First-principles data

monoclinic Ca₂CuTcO₆ (calcium copper technetium oxide) in P2₁/c, monoclinic; r²SCAN+U; ΔHf: -2.21 eV atom⁻¹
hexagonal CePdGe (cerium palladium germanide) in P6₃/mmc, hexagonal; r2SCAN; ΔHf: -0.95 eV atom⁻¹
La2AsSe in R-3m; r²SCAN+rVV10; ΔHf: -2.11 eV atom⁻¹
tetragonal intermetallic Y₂RuPd in P4/mmm, tetragonal; r2SCAN; ΔHf: -0.62 eV atom⁻¹
tetragonal intermetallic La₈IrPt₅ in I-4, tetragonal; r2SCAN; ΔHf: -1.07 eV atom⁻¹
KDP (KH₂PO₄) in I-42d, tetragonal; r2SCAN; ΔHf: -1.95 eV atom⁻¹ [experimental value: formation enthalpy = -1569 kJ/mol, or -2.033 eV/atom (298 K)]
monoclinic intermetallic Zn₅Ga₂Al₄ in C2/m, monoclinic; r2SCAN; ΔHf: 0.09 eV atom⁻¹
orthorhombic Sr₃Au₄Sb₄ (strontium gold antimonide) in Immm, orthorhombic; r²SCAN+rVV10; ΔHf: -0.73 eV atom⁻¹
tetragonal Ag₃FeO₄ (silver iron oxide) in I-42m, tetragonal; r²SCAN+U; ΔHf: -0.49 eV atom⁻¹
tetragonal Fr₂BaAm₂O₇ (francium barium americium oxide) in I4/mmm, tetragonal; r2SCAN; ΔHf: -2.51 eV atom⁻¹
RbPuF5 in C2/c; r2SCAN; ΔHf: -3.61 eV atom⁻¹
Co5Ga3Sn2 in Cmcm; r2SCAN; ΔHf: -0.02 eV atom⁻¹